Calculated properties

Crystal, Case, Method, Remark, Initial-state Ga 1s core-level shift (CLS) from the mean Ga binding energy in the defect-free film [eV], "Initial-state contribution to the Ga 1s binding energy shift, referenced to the same atom with no defect present [eV]"
amorphous In-Ga-O with In:Ga = 1:1, "Ga atom (bonded to 3 O and 1 H; to 4 O without the defect; 1.75 Å from the defect) at an O vacancy holding two H (charge +2; as one H on metal and a hydroxyl; the missing O was bonded to 3 Ga; nearest metals Ga at 1.9 Å, Ga at 2.0 Å, Ga at 2.4 Å, In at 3.3 Å and Ga at 3.3 Å)", DFT (r2SCAN), "not checked against measurements; a learned potential made the glass; without the cell's charged background, about 0.2 eV higher per unit of positive charge; with the core hole its sign may differ", 0.67, 0.76
amorphous InGaZnO_x (In/Ga/Zn molar ratio 2/3/1), "Ga atom (bonded to 4 O; 2.61 Å from the defect) at interstitial H (charge -1; as a hydroxyl; nearest metals Zn at 2.3 Å, Zn at 2.4 Å, Ga at 2.5 Å, Ga at 2.6 Å and Zn at 2.7 Å)", DFT (r2SCAN), "not checked against measurements; a learned potential made the glass; metals trap two of the electrons, and in HSE06 such forms are almost never as stable as charge +1; without the cell's charged background, about 0.2 eV higher per unit of positive charge; with the core hole its sign may differ", -0.49, -0.29